Q: What does r2SCAN give for hexagonal chromium tin oxide CrSnO2 (No. 194) (spins up-down-up-down)?
A: The total magnetic moment per atom is 0.00 μ_B/atom.

Task: estimate the rev-vdW-DF2 result for monoclinic KOsOCl4 (No. 12) (+1.6% uniaxial strain along [010], other dimensions held).
Answer: total magnetic moment per atom 0.13 μ_B/atom

Task: estimate the PBEsol result for monoclinic Mn3Pd4 intermetallic (No. 12) (remark: not the ground state).
Answer: total magnetic moment per atom 1.86 μ_B/atom

Q: What does PBEsol give for tetragonal IrCoAl2 intermetallic (No. 123) (+3% biaxial strain in the (001) plane)?
A: The total magnetic moment per atom is 0.07 μ_B/atom.